{"formula": "PdNi3GeSi3", "sg": "Pm, no. 6", "case": "uniaxial strain ∥ [010]: -1%", "xc": "PBE", "density of states within about 0.2 eV of the Fermi level [states/eV per atom]": 0.337, "energy relative to the unstrained cell [meV/atom]": 0.242, "uniaxial stress, positive in tension [GPa]": -0.643}
{"formula": "TiSn", "sg": "P63/mmc", "xc": "PBEsol", "density of states within about 0.2 eV of the Fermi level [states/eV per atom]": 0.421, "mean Fermi velocity [10⁵ m/s]": 2.718}